Simulation summary

Al2HgMg2Se6 [#5] / r2SCAN / volume 26 Å3/atom
CuFeS4Si [#82] / r2SCAN / volume 19 Å3/atom
N4Yb4Zr [#12] / r2SCAN / volume 15 Å3/atom
Y2AlO4I [Pbcm] / r2SCAN+rVV10 / volume 15 Å3/atom